First-principles data

Calculations on tetragonal MgCoCu2B in P4/mmm with SCAN yield an electronic density of states near the Fermi level (within about 0.2 eV) of 0.569 states/eV per atom.